{"formula": "AlCuIrZr", "sg": "F-43m", "xc": "r2SCAN", "formation energy from the elements [eV per atom]": -0.69}
{"formula": "Nb2TaTi8", "sg": "C2/m", "xc": "r2SCAN", "electron occupation of the 3d subshell per titanium atom": 2.9, "Ti 3d-band center vs. E_F (occupied states) [eV]": -1.22, "electron occupation of the 5d subshell per tantalum atom": 4.2, "Ta 5d-band center vs. E_F (occupied states) [eV]": -1.58, "electron occupation of the 4d subshell per niobium atom": 4.6, "Nb 4d-band center vs. E_F (occupied states) [eV]": -1.49}
{"formula": "B4Cr3Mo", "sg": "Imm2", "xc": "r2SCAN", "largest spin magnetic moment in an atom-centered sphere [μ_B]": 1.18}
{"formula": "Al3LaO12Sr3Ta", "sg": "Amm2", "xc": "HSE06", "theoretical band gap [eV]": 0.00}
{"formula": "C13H13NO2", "sg": "P-1", "xc": "r2SCAN+rVV10", "volume per atom [Å3/atom]": 8.6}
{"formula": "Ag2GaY", "sg": "P63/mmc", "xc": "r2SCAN", "N_4d(E_F) of Y in states/(eV·Y atom)": 1.05, "N_4d(E_F) of Ag in states/(eV·Ag atom)": 0.081, "N_4s(E_F) of Ga in states/(eV·Ga atom)": 0.027, "N_4p(E_F) of Ga in states/(eV·Ga atom)": 0.64}
{"formula": "F6PdPt", "sg": "P21/c", "xc": "r2SCAN", "μ_0M [T]": 0.22, "lab value": "F6PdPt (LiSbF6 type, R-3): saturation moment per atom 0.212 μB (4.2 K, magnetization vs 1/H)"}
{"formula": "Bi2CaNpO8", "sg": "Cmmm", "xc": "r2SCAN", "average Bader volume per Ca atom [Å3]": 12.1, "average Bader volume per Bi atom [Å3]": 15.8, "average Bader volume per Np atom [Å3]": 14.3, "average Bader volume per O atom [Å3]": 15.3}
{"formula": "AuCu3Hf2", "sg": "P4mm", "xc": "r2SCAN", "absorption cross section per unit volume of a small sphere in water from 400 to 700 nm [μm²/μm³]": 13, "absorption cross section per unit volume of a small sphere in water from 700 to 1350 nm [μm²/μm³]": 4.9}
{"formula": "Ba3Bi2", "sg": "I-42d", "xc": "r2SCAN+rVV10", "hole effective mass in the ab plane [mₑ]": 0.51, "hole eff. mass (c direction) [mₑ]": 1.1}
{"formula": "TeZn", "sg": "Cmcm", "xc": "HSE06", "theoretical band gap in the presence of spin-orbit coupling [eV]": 0.00, "lab value": "TeZn (F-43m): band gap 2.2 eV (approximate)"}
{"formula": "As2La4PSb", "sg": "P2/m", "xc": "r2SCAN+rVV10", "theoretical band gap in the presence of spin-orbit coupling [eV]": 0.00}